Calculated properties

Formula  Symmetry  Case  Method  E_vac − E_CBM [eV]
YFeF6  Fm-3m, #225  (110)-oriented surface, 8.7 Å thick film  HISS  6.6